First-principles data

We ran DFT (r2SCAN) on tetragonal Co₄Rh₄IrBe₃ [P4/mmm] and found that its V/N is 11.4 A^3/atom.
When tetragonal MnFe₂Ir [P4/mmm] is calculated with DFT (r2SCAN), the V/N is 12.8 A^3/atom.
We ran r2SCAN+rVV10 on triclinic CuAl₂SbO₆ [P1̄] (non-spin-polarized) and found that its V/N is 10.2 A^3/atom.
When CaSmNiFeO6 [P-1] is calculated with r2SCAN+U, the V/N is 10.9 A^3/atom.
We ran DFT (r2SCAN) on orthorhombic Y₃Fe₂Si₃ [Cmcm] and found that its V/N is 18.9 A^3/atom.
We ran DFT (r2SCAN) on TlYNbO2 [P3] and found that its V/N is 18.0 A^3/atom.
When monoclinic AlTiSe₃ [P2₁/m] is calculated with r2SCAN+rVV10, the V/N is 22.9 A^3/atom.
When tetragonal Li₂BeGeO₄ [I4̄] is calculated with r2SCAN+rVV10, the V/N is 9.2 A^3/atom.
We ran DFT (r2SCAN) on CaAl5P3 [Pm] and found that its V/N is 20.4 A^3/atom.
When PmP2O6Br [P21/c] is calculated with r2SCAN+rVV10, the V/N is 16.0 A^3/atom.
We ran DFT (r2SCAN) on triclinic Mg₃NbO₅ [P1̄] and found that its V/N is 10.8 A^3/atom.
We ran DFT (PBEsol) on Ni4SbAs3 [Cmcm] and found that its V/N is 14.6 A^3/atom.
We ran r2SCAN+rVV10 on Bi2SbSe5 [P2/c] and found that its V/N is 28.5 A^3/atom.
We ran r2SCAN+U on Lu2TiO5 [Pnma] and found that its V/N is 12.8 A^3/atom.
We ran r2SCAN+rVV10 on PtSb2S4 [C2/m] and found that its V/N is 25.1 A^3/atom.
When tetragonal CoZn₂Si [P4₂/mnm] is calculated with DFT (r2SCAN), the V/N is 14.6 A^3/atom.
We ran r2SCAN+rVV10 on 2H-SnS₂ and found that its V/N is 23.1 A^3/atom.
We ran DFT (r2SCAN) on orthorhombic BaIr₅B₃ [Fmmm] and found that its V/N is 15.5 A^3/atom.
When orthorhombic AuInMoS₄ [Pca2₁] is calculated with r2SCAN+rVV10, the V/N is 20.9 A^3/atom.
We ran DFT (r2SCAN) on monoclinic Al₂MoO₅ [P2₁/c] and found that its V/N is 9.4 A^3/atom.
When orthorhombic HfTi₂O₆ [Pbcn] is calculated with r2SCAN+rVV10, the V/N is 10.4 A^3/atom.
We ran DFT (r2SCAN) on TlTaO3 [Fd-3m] and found that its V/N is 15.2 A^3/atom.
When tetragonal LiFeCo₂ [P4/mmm] is calculated with DFT (r2SCAN), the V/N is 11.1 A^3/atom.
When orthorhombic In₂MoO₅ [Cmcm] is calculated with r2SCAN+U, the V/N is 13.9 A^3/atom.